Formula; Symmetry; System; Theory; Result; expt.
germanium diselenide (GeSe₂); P-3m1; in the unit cell of TiSe₂; LDA; calculated energy band gap 0.00 eV; unstrained GeSe2 (amorphous): optical gap 2.2 eV (optical absorption)
PtNiGe; I-4m2; -; SevenNet-l3i5 (machine-learned potential); "C11 120.7 GPa; C12 159.1 GPa; C13 127.4 GPa; C33 130.9 GPa; C44 43.14 GPa"; -